Simulation summary

With r2SCAN, we obtain for a neutral Cu-on-Ag antisite (site 2 of 4) in Ag7Cu2 (C2/m) (36-atom cell) a density of states N(E) averaged over approximately E_F ± 0.4 eV of 0.272 states/eV per atom.

Calculations on a substitutional In impurity at the Y site in YB4 (yttrium tetraboride) (#127) (1 in 8) with HSEsol yield a density of states N(E) averaged over approximately E_F ± 0.4 eV of 0.105 states/eV per atom.

With r2SCAN+rVV10, we obtain for Mn3Fe8Si5 (#221) a density of states N(E) averaged over approximately E_F ± 0.4 eV of 0.530 states/eV per atom, a spin polarisation of the electronic states near the Fermi level of 91.70 % and a maximum local spin moment of 2.928 μB.

Calculations on Y3AlS (#166) with AM05 yield a density of states N(E) averaged over approximately E_F ± 0.4 eV of 0.577 states/eV per atom.

Calculations on a substitutional Hg impurity at the Al site (next to 12 Al) in AgCu2Al4 (#166) (1 in 16) with mBEEF yield a density of states N(E) averaged over approximately E_F ± 0.4 eV of 0.264 states/eV per atom.

With HSE06, we obtain for a neutral interstitial O atom in Y2BiTe (#166) (28-atom cell) a density of states N(E) averaged over approximately E_F ± 0.4 eV of 0.298 states/eV per atom.

With HSE06, we obtain for Ni5S7O (Cm) a density of states N(E) averaged over approximately E_F ± 0.4 eV of 0.345 states/eV per atom.

Calculations on a substitutional B impurity at the C site (site 4 of 5) in Ti3VWC5 (#160) (1 in 20) with PBEsol yield a density of states N(E) averaged over approximately E_F ± 0.4 eV of 0.343 states/eV per atom.

With r2SCAN, we obtain for a substitutional Ni impurity at the Mn site in MnAu7 (#12) (1 in 4) (remark: doubtful) a density of states N(E) averaged over approximately E_F ± 0.4 eV of 0.343 states/eV per atom, a spin polarisation of the electronic states near the Fermi level of 9.80 %, a total magnetic moment per cell of 12.76 μB and a maximum local spin moment of 4.418 μB.

Calculations on a neutral Ir monovacancy in ZrIr2Zn (#225) (32-atom cell) with r2SCAN yield a density of states N(E) averaged over approximately E_F ± 0.4 eV of 0.254 states/eV per atom.

Calculations on Ta2WS5Se (#8) with SCAN+rVV10 yield a density of states N(E) averaged over approximately E_F ± 0.4 eV of 0.522 states/eV per atom.

Calculations on Ag2CuSnSe4 (#121) with LDA yield a density of states N(E) averaged over approximately E_F ± 0.4 eV of 0.483 states/eV per atom.

With r2SCAN+D3(BJ), we obtain for Ta3WIr4 (#47) a density of states N(E) averaged over approximately E_F ± 0.4 eV of 0.591 states/eV per atom.

Calculations on Zr10AlSn5 (#12) (close pair) with HSEsol yield a density of states N(E) averaged over approximately E_F ± 0.4 eV of 0.437 states/eV per atom.

With MVS, we obtain for a substitutional Ta impurity at the Ti site in TiSi2 (titanium disilicide) (#153) (1 in 9) a density of states N(E) averaged over approximately E_F ± 0.4 eV of 0.339 states/eV per atom.

With r2SCAN+D3(BJ)+SOC, we obtain for a neutral Au monovacancy in Mg3Y3Au2Cu (#157) (27-atom cell) a density of states N(E) averaged over approximately E_F ± 0.4 eV of 0.704 states/eV per atom.

Calculations on a neutral Pd-on-Te antisite defect in Pd7Te (#225) (32-atom cell) with r2SCAN yield a density of states N(E) averaged over approximately E_F ± 0.4 eV of 1.342 states/eV per atom.

With PBEsol, we obtain for a neutral Se monovacancy (site 1 of 2) in Sc5AsSe4 (#71) (30-atom cell) a density of states N(E) averaged over approximately E_F ± 0.4 eV of 0.542 states/eV per atom.

With r2SCAN, we obtain for a substitutional Cl impurity at the Fe site (site 2 of 2) in 6H-BaFeO3 (#194) (1 in 6) a density of states N(E) averaged over approximately E_F ± 0.4 eV of 0.245 states/eV per atom, a spin polarisation of the electronic states near the Fermi level of 8.70 %, a total magnetic moment per cell of 19.56 μB and a maximum local spin moment of 3.843 μB.

With r2SCAN+D3(BJ), we obtain for TaNbS4 (C2/m) a density of states N(E) averaged over approximately E_F ± 0.4 eV of 0.603 states/eV per atom and an enthalpy of mixing ΔH_mix from the P63/mmc end members TaS2 and NbS2 of -4.135 meV/atom.

Calculations on a substitutional O impurity at the N site (next to 3 Hf and 3 Zr) in Hf3ZrC3N (#8) (1 in 6) with r2SCAN yield a density of states N(E) averaged over approximately E_F ± 0.4 eV of 0.169 states/eV per atom.

With vdW-DF-cx, we obtain for V2MoO6 (#136) a density of states N(E) averaged over approximately E_F ± 0.4 eV of 0.609 states/eV per atom.

Calculations on Ga6S6Te2Se (#12) with rev-vdW-DF2 yield a density of states N(E) averaged over approximately E_F ± 0.4 eV of 0.254 states/eV per atom.

Calculations on In8Si3GeO4 (#5) with r2SCAN (remark: doubtful: the average over energy may be far from the value at the Fermi level itself, and can even change the other way) yield a density of states N(E) averaged over approximately E_F ± 0.4 eV of 0.123 states/eV per atom.